Calculations on gaseous AlS (name: aluminium monosulfide) with binary-encounter-Bethe (BEB) theory on G0W0 levels//ωB97X-D3(BJ) (remark: not checked against measurements) yield a total ionization cross section at an incident electron energy of 10 eV of 0.300 Å², a total ionization cross section at an incident electron energy of 12 eV of 1.46 Å², a total ionization cross section at an incident electron energy of 15 eV of 3.23 Å², a total ionization cross section at an incident electron energy of 20 eV of 5.33 Å², a total ionization cross section at an incident electron energy of 30 eV of 7.54 Å² and a total ionization cross section at an incident electron energy of 50 eV of 8.44 Å². Calculations on an O atom (bonded to 1 In, 1 Ga and 1 Zn; 3.75 Å from the defect) at an O vacancy (charge 0; the missing O was bonded to 2 In, 1 Ga and 1 Zn; nearest metals Zn at 1.7 Å, Ga at 1.7 Å, In at 2.4 Å, In at 2.4 Å and Ga at 3.3 Å) in amorphous In-Ga-Zn oxide (In:Ga:Zn = 4:1:1) with HSE06 on r²SCAN geometries (remark: such values missed their lab check; a learned potential made the glass) yield a nuclear quadrupole coupling constant C_Q of ¹⁷O of 5.22 MHz. Calculations on the band of the Si-Si stretch of SiH3 bonded to Si (mixed with the Ge-Si stretch of SiH2 bonded to Ge and Si; one mode per cell) at the reacting site after the step Si2H6(g) → Si2H5* + H* (at two bonded surface atoms (bare Si and bare Ge)) on otherwise H-covered Si(110) (1.3 nm² cell) with rev-vdW-DF2 (remark: the product may have lower forms) yield a band position (harmonic approximation) of 434 cm^-1. With DD-PBE0, we obtain for a single H trapped at an O vacancy in amorphous In–W–O with an In:W cation ratio of 14:1 (remark: a learned potential made the glass; not checked against measurements; only 6 of 12 sites gave a value) a standard deviation among sites of the energy per H to fill the vacancy from gaseous H2, empty vacancy at q = +2, filled vacancy at q = +1, Fermi level at the conduction band edge of 0.22 eV. With r²SCAN with HSE06 band edges + a hydrogenic model with r²SCAN's band mass, we obtain for a substitutional Gd impurity at the Zn site (GdZn) in zincblende ZnS (space group F-43m, cubic) (remark: the host's gap may be too narrow; this method missed its lab check; 4f levels left out) a transition level ε(1+/0) measured from the VBM of 3.34 eV and a transition level ε(1+/0) measured down from the CBM of 0.04 eV. Calculations on the gas-phase dissociative electron attachment e⁻ + S(OH)(OtBu) → S(OH)⁻ + OtBu with PBE0-D3(BJ)//ωB97X-D3(BJ) (remark: not checked against measurements) yield a thermochemical onset at 0 K of 1.22 eV. With DFT-r2SCAN, we obtain for a vacancy–P defect pair (VO–PGe) in α-quartz GeO2 (space group P3_121, trigonal) (charge -1, C1 symmetry, local vibrational mode: the 6th highest of 7, mostly of atoms other than the defect's P, in a phonon gap) (remark: its lab check passed, but had no case like this) a harmonic wavenumber ν̃ of 386 cm^-1. Calculations on the reconstructed hydroxylated (0001) surface of hexagonal La2O3 with 2.5 of its OH groups per nm² replaced by bromine (1.20 nm² surface cell) with RPBE//r²SCAN+rVV10 (remark: a rebuilt layer, which a real surface needn't reach) yield a vacuum-level shift ΔE_vac from the unmodified surface, with the slab-interior potential as reference of 1.27 eV. Calculations on a N interstitial (N_{i}) in monoclinic ZrO2 (spin-polarized, total moment 1 μB at charge state +4 and 0 μB at charge state +3, not the lowest-energy structure but a metastable one at charge state +4) with DD-r²SCAN (remark: one charge is never the lowest (negative U); such values missed their lab check) yield a vertical emission energy for radiative capture of an electron by the defect in charge state +4 of 4.25 eV. Calculations on gaseous Cu(nacnac)(CNMe) (name: (N,N'-dimethyl-2,4-pentanediiminato)(methyl isocyanide)copper) with G0W0@ωB97X-D3(BJ)//ωB97X-D3(BJ) (remark: not checked against measurements) yield a BE of occupied level 19 (levels counted from the highest, degeneracies grouped) of 14.2 eV, a BE of occupied level 20 (levels counted from the highest, degeneracies grouped) of 14.7 eV, a BE of occupied level 21 (levels counted from the highest, degeneracies grouped) of 15.2 eV, a BE of occupied level 22 (levels counted from the highest, degeneracies grouped) of 15.5 eV, a BE of occupied level 23 (levels counted from the highest, degeneracies grouped) of 16.3 eV and a BE of occupied level 24 (levels counted from the highest, degeneracies grouped) of 16.7 eV. Calculations on the reaction OH* → O* + H* (decomposition of an adsorbed fragment; the group's H moves to a surface N atom that is three or more bonds from its site, and its O atom bonds to a surface In atom that is two bonds from its site) at two bonded surface atoms (In-OH and N-H) on otherwise clean InN(11-20) surface (1.40 nm² surface cell) with r²SCAN+rVV10 (remark: the reference surface relaxed to a lower form) yield a H-N bond length of the newly formed bond in the product of 1.03 Å and an O-In bond length of the newly formed bond in the product of 2.13 Å. With r²SCAN ΔSCF, we obtain for an O atom (bonded to 3 Al at 1.73 to 1.90 Å; 2.8 Å from the defect's centre; 3.5 Å into the amorphous Al2O3 from the electrode's outer plane) at interstitial O (1.7 Å into the amorphous Al2O3 from the electrode's outer plane) in a stack of amorphous Al2O3 capacitor with TiN(001) electrodes and 5.2 excess O atoms per nm² (remark: atoms' shifts narrowly missed their lab check; one small model of the interface; the stack has a lower, rebuilt form; includes a wider rearrangement of the stack; atoms move off their sites) a defect-induced shift in the O 1s binding energy of the same atom of 0.04 eV. With binary-encounter-Bethe (BEB) theory on G0W0 levels//ωB97X-D3(BJ), we obtain for gaseous guan (name: the neutral radical of the N,N'-diisopropyl-2-dimethylamidoguanidinato ligand) (remark: not checked against measurements) an electron energy at the peak of the ionisation cross section of 74 eV. With DFT-r2SCAN, we obtain for an O atom (bonded to 4 In; 2.74 Å from the defect) at interstitial H (charge -1; as H on metal; nearest metals In at 1.8 Å, In at 2.0 Å, In at 3.1 Å, In at 3.2 Å and In at 3.2 Å) in amorphous In2O3 (remark: not checked against measurements; a learned potential made the glass; usually not the lowest form at this charge; without the cell's charged background, about 0.2 eV higher per unit of positive charge; with the core hole its sign may differ) an initial-state O 1s core-level binding energy shift relative to the O average in the defect-free film of 0.08 eV and an initial-state O 1s core-level binding energy shift relative to the same atom in the defect-free structure of -0.27 eV. With rev-vdW-DF2, we obtain for hydrogen adatom on Al-terminated RuAl(100) bearing 14.9 preadsorbed hydrogen atoms per square nanometre (surface cell area 1.07 nm²) (remark: this method missed its lab check on clean surfaces) a formation energy relative to H2(g) of -0.31 eV and a coverage-induced change in adsorption energy from the clean surface (positive if weaker) of -0.12 eV. Calculations on random substitution of tungsten by copper in W (space group Im-3m, cubic) (c = 6.0/100 per lattice site) with DFT-PBEsol yield a closest Cu···Cu contact of 2.58 Å, a minimum Cu–W nearest-neighbor distance of 2.65 Å and a closest W···W contact of 2.65 Å. Calculations on KTaO3 perovskite (stress-free, space group Pm-3m, pseudocubic axes a ≤ b ≤ c, single domain at 0 K and fixed strain) with r²SCAN+rVV10 with PBEsol's Born charges and ε∞ (remark: this method missed its lab check; the soft mode is very sensitive to the pseudopotentials) yield a ΔD/(ε0 ΔE) along b between E = ±1 MV/cm of 136, a P_ind along b at 1 MV/cm of 11.92 μC/cm² and an energy storage density at 1 MV/cm along b of 4.73 J/cm³. With HSE06-D3(BJ)//r²SCAN+rVV10, we obtain for the reaction SiH3(NiPr2) → SiH3* + NiPr2* (dissociative adsorption) on pristine GaAs(110) surface (1.35 nm² surface cell) (remark: r2SCAN+rVV10 missed its lab check on barriers; a higher saddle may lie on the way) an activation barrier relative to the adsorbed state of 1.32 eV, a ΔE‡ measured from the infinitely separated reactants of 0.32 eV, a backward reaction barrier of 1.01 eV and an overall kinetic barrier (largest cumulative energy climb between any state and a later one) of 1.32 eV. With DFT-r2SCAN, we obtain for a Zn atom (bonded to 4 O at 1.92 to 2.08 Å) in amorphous In-Ga-Zn oxide (In:Ga:Zn = 1:3:6) (defect-free, quenched sample 5) (remark: such values missed their lab check; a learned potential made the glass) a C_Q(⁶⁷Zn) of 22.2 MHz and an asymmetry ηQ of the quadrupole coupling tensor of 0.40. With DD-PBE0 on HSE06 geometries, we obtain for a substitutional Au impurity at the Ti site (AuTi) in antiferrodistortive SrTiO3 (charge -2, spin 1/2, about C1 symmetry, nucleus: Au with 6 O at 2.09 to 2.33 Å, part of the defect and with the most spin) (remark: this charge is never the stable one; some of the distortion may be the host's own) a net unpaired spin inside the atomic Voronoi polyhedron of 0.541 electrons. With rev-vdW-DF2//r²SCAN+rVV10, we obtain for the reaction Y* + F* + HI(g) → YI* + HF(g) at a top Y atom (originally bonded to 3 O and 3 F) on fluorinated bixbyite Y2O3(111) with 3.1 F/nm² (1.94 nm² surface cell) (remark: not checked against measurements; a state may be metastable) an energy change on ligand uptake of 0.17 eV. Calculations on an O atom (bonded to 3 In and 1 Zn at 2.07 to 2.32 Å) in amorphous multicomponent oxide with In, Ga and Zn cations in a mole ratio of 3:1:1 (defect-free quenched configuration #7) with DFT-r2SCAN (remark: such values missed their lab check; a learned potential made the glass) yield a nuclear quadrupole coupling constant C_Q of ¹⁷O of 2.40 MHz and an asymmetry ηQ of the quadrupole coupling tensor of 0.43. Calculations on the O2 molecule adsorbed on the bare (001) facet of W2N in the tetragonal β-Mo2N structure (coverage 0.68 per nm², reacted: split into 2 × O (on W), 1 O-O bond opened) with vdW-DF2 (remark: the same calculation in r2SCAN+rVV10 missed its lab check; the surface is metastable, as it has a lower form; other products may be lower) yield a reactive adsorption energy relative to the gas-phase molecule (negative = exothermic) of -8.06 eV. With PBEsol ΔSCF on r²SCAN+rVV10 geometries, we obtain for a surface Al atom (bonded to 5 O, and to Cl of the adsorbate; 1.6 Å below the adsorbate-free surface's top heavy atom) beside reacted SiCl4 (split into Cl3Si (on O) and Cl (on Al)) on hydroxylated α-Al2O3(1-102), with 4.1 terminal OH and 4.1 bridging OH per nm² (coverage 0.82 per nm²) (remark: its lab check passed, but had no case like this; other products may be lower) a XPS chemical shift of Al 2p3/2 from the substrate component of 0.28 eV.